DFT results

According to a tunnelling model on r²SCAN (our DFT code, unrelaxed, k points: 4), Ga_Ge at film site 10 of the a-Ti₀.₅₀(Si,Ge)0.50/Si₀.₅Ge₀.₅ contact (8-fold Ti coordination, sample 17) has a log₁₀(ρc in Ω·cm²) of -9.02. According to r²SCAN (VASP, relaxed, spin orbit: False), a-Pt₀.₅₀Si₀.₅₀/Si (contact sample 1, dopant: In_Si, plane 2, site 1, NN: 4 Si) has an energy of segregation from the bulk of -0.301 eV, a ΦBn shift of -0.0967 eV and an added volume ΔV from the dopant of 3.18 Å3.